Computed values

Within vdW-DF-cx, Hf₆GeBi₂ (P-6) is found to have a density of states within about 0.4 eV of the Fermi energy of 0.684 states/eV per atom.
LiPdCu₆ (P4/mmm) (superlattice period 1 + 1) was studied in optB88-vdW, where its density of states within about 0.4 eV of the Fermi energy equals 0.273 states/eV per atom.
rock-salt ScN (Fm-3m) was studied in PBEsol, where its density of states within about 0.4 eV of the Fermi energy equals 0.043 states/eV per atom, its arithmetic mean of the Voigt and Reuss shear moduli equals 166.4 GPa, its Hill Young's modulus E_H equals 396.4 GPa, its single-crystal elastic constant C11 equals 429.4 GPa, its single-crystal elastic constant C12 equals 106.4 GPa and its single-crystal elastic constant C44 equals 169.7 GPa.
Y₃GaN (Pm-3m) was studied in MVS, where its density of states within about 0.4 eV of the Fermi energy equals 0.363 states/eV per atom.
Within AM05, ZrIn₃ (I4/mmm) is found to have a density of states within about 0.4 eV of the Fermi energy of 0.314 states/eV per atom.
LaAg2Al2 (I4/mmm) was studied in WC, where its density of states within about 0.4 eV of the Fermi energy equals 0.647 states/eV per atom.
Within HSE06, Zn₂SeS (P4/nmm) (superlattice period 4 + 4) is found to have a density of states within about 0.4 eV of the Fermi energy of 0.103 states/eV per atom.
V₅Cr (Cmmm) was studied in TPSS, where its density of states within about 0.4 eV of the Fermi energy equals 1.385 states/eV per atom.
Y2Co3Ru3Ni4 (P6/mmm) (1 + 1 superlattice) was studied in r2SCAN, where its density of states within about 0.4 eV of the Fermi energy equals 0.953 states/eV per atom, its degree of spin polarisation around E_F equals -46.80 % and its maximum spin magnetic moment on a single atom equals 1.840 Bohr magnetons.
Within HSE06, BaLa₂O₂ (I4/mmm) is found to have a density of states within about 0.4 eV of the Fermi energy of 0.688 states/eV per atom.
Ta₄Al₃Si₃ (P2/m) (superlattice period 1 + 1) was studied in r2SCAN, where its density of states within about 0.4 eV of the Fermi energy equals 0.427 states/eV per atom.
Within r2SCAN, PdPtZn₂O₄ (R-3m) (superlattice period 2 + 2) is found to have a density of states within about 0.4 eV of the Fermi energy of 0.596 states/eV per atom.
Within r2SCAN, Pt₄CoNi (P4/nmm) (superlattice period 2 + 2) is found to have a density of states within about 0.4 eV of the Fermi energy of 0.836 states/eV per atom, a degree of spin polarisation around E_F of -48.50 %, a maximum spin magnetic moment on a single atom of 2.241 Bohr magnetons and a local orbital moment on the most magnetic species of 0.064 Bohr magnetons.
ScCuSi (P6₃/mmc) was studied in rMS-RPBEl, where its density of states within about 0.4 eV of the Fermi energy equals 0.454 states/eV per atom.
Co₂PtPdCuSi (P-4m2) (superlattice period 2 + 2) was studied in r2SCAN, where its density of states within about 0.4 eV of the Fermi energy equals 0.660 states/eV per atom, its degree of spin polarisation around E_F equals -57.45 % and its maximum spin magnetic moment on a single atom equals 2.176 Bohr magnetons.
Within HISS, Ni₆MnBi (R-3m) (superlattice period 2 + 2) is found to have a density of states within about 0.4 eV of the Fermi energy of 0.150 states/eV per atom, a degree of spin polarisation around E_F of 31.75 % and a maximum spin magnetic moment on a single atom of 4.083 Bohr magnetons.
AlGaTe₂ (P4/nmm) (superlattice period 2 + 2) was studied in r2SCAN, where its density of states within about 0.4 eV of the Fermi energy equals 0.396 states/eV per atom.
Within PBEsol, YAuCd (P4/mmm) is found to have a density of states within about 0.4 eV of the Fermi energy of 0.445 states/eV per atom.
Rh₂PtTi₄ (R-3m) was studied in LDA (VWN), where its density of states within about 0.4 eV of the Fermi energy equals 1.191 states/eV per atom.
MnNiS₂ (P-4m2) was studied in LDA, where its density of states within about 0.4 eV of the Fermi energy equals 0.604 states/eV per atom.
Ta2Nb5V5 (P2/m) (1 + 1 superlattice) was studied in SOGGA, where its density of states within about 0.4 eV of the Fermi energy equals 1.471 states/eV per atom.
Within HSE06, Mn₄Fe₂Pb₃Ge₃ (Pmmm) (superlattice period 1 + 1) is found to have a density of states within about 0.4 eV of the Fermi energy of 0.341 states/eV per atom, a degree of spin polarisation around E_F of 0.32 % and a maximum spin magnetic moment on a single atom of 3.588 Bohr magnetons.
Within PBEsol, AgCuIn2 (P-6m2) is found to have a density of states within about 0.4 eV of the Fermi energy of 0.324 states/eV per atom.
Mo₂BC₂ (Imm2) was studied in optPBE-vdW, where its density of states within about 0.4 eV of the Fermi energy equals 0.527 states/eV per atom.